{"formula": "Mg5InSi", "sg": "P4/mmm", "xc": "DFT-PBEsol", "remark": "doubtful: the k-mesh, or the interpolation on it, may be too coarse", "average DOS within approximately ±0.2 eV of the Fermi level [states/eV per atom]": 0.336}
{"formula": "SrTi2Ir3", "sg": "P4/mmm, No. 123", "case": "fixed LaTi2Ir3 cell", "xc": "DFT-PBEsol", "average DOS within approximately ±0.2 eV of the Fermi level [states/eV per atom]": 0.616}
{"formula": "Ti4InC2As", "sg": "P-6m2, No. 187", "xc": "DFT-r2SCAN", "average DOS within approximately ±0.2 eV of the Fermi level [states/eV per atom]": 0.490}
{"formula": "ZrSi2", "sg": "Cmcm, No. 63", "case": "uniaxial strain ε = +3% along [100]", "xc": "WC", "average DOS within approximately ±0.2 eV of the Fermi level [states/eV per atom]": 0.284}